Calculated properties

LAK on r2SCAN geometries run on am-Ga₂O₃, O atom (bonded to 4 Ga; to 3 Ga without the defect; 2.63 Å from the defect) at an O vacancy holding one H (charge -1; as H on metal; the missing O was bonded to 3 Ga; nearest metals Ga at 1.6 Å, Ga at 1.6 Å, Ga at 2.1 Å, Ga at 3.3 Å and Ga at 3.4 Å) (remark: such values missed their lab check; a learned potential made the glass; metals trap two of the electrons, and in HSE06 such forms are almost never as stable as charge +1) finished: ¹⁷O NMR quadrupolar coupling parameter C_Q = -3.02 MHz
LAK on r2SCAN geometries run on amorphous Ga-Zn oxide (Ga:Zn = 1:1), O atom (neighbours Ga at 1.83 Å (which has 5 O), Ga at 1.88 Å (5 O), Zn at 1.93 Å (5 O); 3.88 Å from the defect) at interstitial H (charge -1; as H on metal; nearest metals Zn at 1.6 Å, Ga at 2.2 Å, Ga at 2.4 Å, Ga at 2.9 Å and Ga at 3.0 Å) (remark: such values missed their lab check; a learned potential made the glass; usually not the lowest form at this charge) finished: ¹⁷O NMR quadrupolar coupling parameter C_Q = 3.78 MHz, quadrupolar asymmetry parameter η_Q = 0.84